Simulation summary

When PbSi4O9 in C2, No. 5 is calculated with MACE-MPA-0 (machine-learned potential), the volume per atom is 11.5 A^3/atom. When Al3GaGe4Se4 in R-3m is calculated with PET-OMat-S (machine-learned potential) (remark: doubtful: it includes the strain energy of another functional's geometry), the formation energy per atom is -0.47 eV/atom. We ran LDA on lithium thiogallate in I-42d, No. 122 and found that its formation energy per atom is -1.11 eV/atom. When Sr2Cu2ZnO2S2 in I4/mmm, No. 139 is calculated with PBEsol, the volume per atom is 15.2 A^3/atom. When rock-salt neptunium bismuthide is calculated with HSE12s (remark: doubtful: the cell is unstable against strain in DFT), the elastic tensor component C11 is 185.1 GPa, the elastic tensor component C12 is 3.58 GPa and the elastic tensor component C44 is -21.70 GPa. When CaOF in C2/m (+3.6% biaxial strain in the (001) plane, other dimensions held) is calculated with PBEsol+D3(BJ)-ATM (remark: doubtful), the harmonic mean of the directional hole effective masses is 7.015 m_e. We ran SevenNet-l3i5 (machine-learned potential) on Hf3TiC2Se2 in P-3m1, No. 164 and found that its bulk elastic modulus is 163 GPa. We ran PBEsol on Cs3ReO4 in Imm2, No. 44 (remark: without LO-TO splitting) and found that its highest optical phonon frequency at Γ is 848 cm^-1. When Cd2HfTiO6 in R3, No. 146 (-3% [0001] uniaxial strain) is calculated with PBEsol, the theoretical direct band gap is 3.230 eV. We ran SevenNet-l3i5 (machine-learned potential) on Ag2Cu5 in I4/mmm, No. 139 (input structure in space group I4/mmm) and found that its elastic tensor component C44 is 57.48 GPa, its ν (Hill average) is 0.401, its longitudinal sound velocity vl (polycrystalline) is 4.012 km s⁻¹, its transverse elastic wave velocity in the polycrystal is 1.632 km s⁻¹ and its Debye temperature ΘD from the average sound velocity is 230.4 K. When Ac2SeTeCl2 in P-3m1, No. 164 is calculated with HSE06, the elastic tensor component C33 is 47.66 GPa, the elastic tensor component C44 is 21.83 GPa and the ν (Hill average) is 0.422. When V2WN3 in P3, No. 143 (+2% (0001) biaxial strain, out-of-plane dimension fixed) is calculated with LAK, the electronic density of states near the Fermi level (within about 0.4 eV) is 0.637 states/eV per atom.